When an O atom (bonded to 3 Ti of the surface; one of 2 alike) of reacted RuO4 (split into ORu (on Ti) and 3 × O (on Ti)) on uncovered (0001) face of titanium (surface coverage 0.84 nm⁻²) is calculated with r2SCAN+rVV10 (remark: other products may be lower), the shortest O–Ti bond length to the surface is 1.91 Å, the max. O-Ti bond length (adsorbate-substrate) is 1.93 Å and the height relative to the topmost heavy atom of the surface before adsorption is 1.1 Å.